Calculations on C(O) in Mg3TeO6 [R3] (9b (0.04 0.7 0.77), allowed μi giving the lowest defect E_form) with r2SCAN with HSE06 band edges (remark: further charges may be stable) yield a formation energy in the +2 charge state with the Fermi level at the valence band maximum of 1.86 eV, a formation energy in the 0 charge state with the Fermi level at the valence band maximum of 7.78 eV, a formation energy in the -1 charge state with the Fermi level at the valence band maximum of 11.67 eV and a formation energy in the -2 charge state with the Fermi level at the valence band maximum of 16.97 eV. Calculations on Ga(i) in CaGa2S4 [Fddd] (at the defect's most favorable μ limit) with r2SCAN with HSE06 band edges yield a formation energy in the +3 charge state with the Fermi level at the valence band maximum of -1.98 eV, a formation energy in the +2 charge state with the Fermi level at the valence band maximum of -1.00 eV, a formation energy in the +1 charge state with the Fermi level at the valence band maximum of -0.40 eV, a formation energy in the 0 charge state with the Fermi level at the valence band maximum of 2.86 eV and a formation energy in the -1 charge state with the Fermi level at the valence band maximum of 5.51 eV. With r2SCAN+rVV10 with HSE06 band edges, we obtain for V(Pd) in BaPdS2 [Cmcm] (at the defect's most favorable μ limit) (remark: further charges may be stable) a formation energy in the +2 charge state with the Fermi level at the valence band maximum of 0.31 eV, a formation energy in the 0 charge state with the Fermi level at the valence band maximum of 1.07 eV and a formation energy in the -2 charge state with the Fermi level at the valence band maximum of 2.75 eV. With r2SCAN+rVV10 with HSE06 band edges, we obtain for Li(Sr) in ordered Sr0.5Ca0.5Se [P4/nmm] (at the defect's most favorable μ limit) (remark: further charges may be stable) a formation energy in the +1 charge state with the Fermi level at the valence band maximum of 1.83 eV, a formation energy in the 0 charge state with the Fermi level at the valence band maximum of 1.18 eV and a formation energy in the -1 charge state with the Fermi level at the valence band maximum of 1.62 eV. Calculations on N(O) in yavapaiite-type BaGe(PO4)2 [C2/m] (Wyckoff position 8j (0.02, 0.25, 0.32), chemical potential limit giving the lowest defect formation energy) with r2SCAN with HSE06 band edges (remark: further charges may be stable) yield a formation energy in the 0 charge state with the Fermi level at the valence band maximum of 2.71 eV and a formation energy in the -1 charge state with the Fermi level at the valence band maximum of 5.43 eV. With r2SCAN with HSE06 band edges, we obtain for Cl(O) in rhombohedral DyOF (at the defect's most favorable μ limit) a formation energy in the +1 charge state with the Fermi level at the valence band maximum of -2.51 eV and a formation energy in the -1 charge state with the Fermi level at the valence band maximum of 8.89 eV. Calculations on As on In's site in InAsS3 [Pnma] (in the growth that favours it most) with r2SCAN+rVV10 with HSE06 band edges (remark: further charges may be stable) yield a formation energy in the +2 charge state with the Fermi level at the valence band maximum of -0.84 eV, a formation energy in the +1 charge state with the Fermi level at the valence band maximum of -0.58 eV and a formation energy in the 0 charge state with the Fermi level at the valence band maximum of -0.02 eV. With r2SCAN+rVV10 with HSE06 band edges, we obtain for Cr(Cu) in příbramite (CuSbSe2) (at the defect's most favorable μ limit) a formation energy in the +2 charge state with the Fermi level at the valence band maximum of 1.07 eV, a formation energy in the +1 charge state with the Fermi level at the valence band maximum of 1.01 eV and a formation energy in the 0 charge state with the Fermi level at the valence band maximum of 1.66 eV.